## TiSiC2 (space group R3m)
WC results
remark: doubtful: it includes the strain energy of another functional's geometry
ΔE_f: -0.11 eV atom⁻¹

## Ni2GeSi (space group Pmm2)
DFT (r2SCAN) results
remark: doubtful: it includes the strain energy of another functional's geometry
ΔE_f: -0.24 eV atom⁻¹

## B4AsSb3 (space group P-4m2)
PET-MAD-S 1.6 (machine-learned potential) results
ΔE_f: 0.24 eV atom⁻¹

## Ga5PAs4 (space group I-4)
MACE-MPA-0 (machine-learned potential) results
ΔE_f: -0.37 eV atom⁻¹

## SnPtS2Se2 (space group C2/m)
DFT-PBE results
remark: doubtful: it includes the strain energy of another functional's geometry
ΔE_f: -0.36 eV atom⁻¹

## Sn3Ge2Si (space group P3m1)
DFT-PBEsol results
remark: doubtful: it includes the strain energy of another functional's geometry
ΔE_f: 0.08 eV atom⁻¹

## MgGeN2 (magnesium germanium nitride) (space group R3m)
DFT (r2SCAN) results
ΔE_f: -0.50 eV atom⁻¹

## CaPbSe2 (space group P4/mmm)
revPBE results
ΔE_f: -1.24 eV atom⁻¹

## WTaS4 (space group P-3m1)
DFT (r2SCAN) results
remark: doubtful: it includes the strain energy of another functional's geometry
ΔE_f: -1.05 eV atom⁻¹

## PbSrNF (space group R3m)
PBE+SOC results
ΔE_f: -1.58 eV atom⁻¹

## NbGe2 (niobium digermanide) (space group I4/mmm), started as Immm
PET-OMAD-S (machine-learned potential) results
ΔE_f: -0.36 eV atom⁻¹
expt.: NbGe2 (hexagonal, P6222): formation enthalpy = -87.1 kJ/mol (298 K, derived from disproportionation temperature and thermodynamic data)

## In2Ga2P3As (space group Pm)
DFT (r2SCAN) results
ΔE_f: -0.41 eV atom⁻¹